| Crystal | Space group | Case | Method | Result |
|---|---|---|---|---|
| TiMoCo2Si2 (titanium molybdenum cobalt silicide) | Pmc21, #26 | - | SevenNet-0 (machine-learned potential) | volume 12.9 Å3/atom |
| Rb3MgCo2F9 (rubidium magnesium cobalt fluoride) | P4/mmm, #123 | - | PBE+U | volume 14.4 Å3/atom |
| Ge5C7 | P3m1, #156 | biaxial ε∥ = -2%, (0001) plane | GFN1-xTB (tight binding) | DOS within ~0.4 eV of EF 0.180 states/eV per atom; E_strain 12.16 meV per atom; average in-plane stress (tensile positive) -8.876 GPa |
| Cs2CoS2 | Ibam | - | PBEsol | DOS within ~0.2 eV of EF 0.714 states/eV per atom; electron spin polarization in an energy window around EF -93.56 % |